DFT results

At the r2SCAN meta-GGA level, tetragonal YPuO₂Te [I4mm] shows a heat of formation of -3.1 eV/atom. At the r2SCAN meta-GGA level, orthorhombic Pd₃PtBi₂ [Immm] shows a Bader partial charge averaged over Pd sites of -0.24 e, a Bader partial charge averaged over Pt sites of -0.48 e and a Bader partial charge averaged over Bi sites of 0.60 e.